crystal & space group & system & experiment & theory & remark & result \\
\hline
Ni2In-type CaF2 & P63/mmc & - & - & PET-MAD-S 1.6 (machine-learned potential) & - & energy relative to the fluorite phase 185.1 meV per atom \\
cubic SrF$_{2}$ & - & starting from the orthorhombic Pnma phase & - & GGA-PBEsol & doubtful: a label or description may not fit the structure that was computed & energy relative to the fluorite phase 0.000 meV per atom \\
cubic BaF$_{2}$ & - & initialized in the C2/m phase & Poisson's ratio 0.31 (cubic, polycrystal, 293 K), longitudinal speed of sound 4.35 km/s (fluorite, polycrystal), transverse speed of sound 2.284 km/s (fluorite, 298 K, Hill average, pulse superposition), Debye temperature 278.7 K (fluorite, single crystal, 295 K, from elastic constants, from Hill average velocities, ultrasonic pulse) & r²SCAN & - & energy relative to the fluorite phase 0.01 meV per atom; Voigt-Reuss-Hill Poisson ratio ν$_{VRH}$ 0.317; longitudinal sound velocity v$_{l}$ (polycrystalline) 4.429 km s⁻¹; isotropic aggregate V$_{S}$ 2.290 km s⁻¹; θ$_{D}$ from the mean sound velocity 282.5 K \\